Formula & System & Theory & Remark & Thickness between its outer atomic planes [Å] & Metal dimerization (long minus short metal-metal distance across the halogen bridges) [Å] \\
\hline
monolayer TiOI$_2$ (NbOI$_2$ type) & initialized with a polar distortion and relaxed & DFT-LDA & not checked against measurements; rough, as the gap is nearly or fully closed & 3.97 & 0.000 \\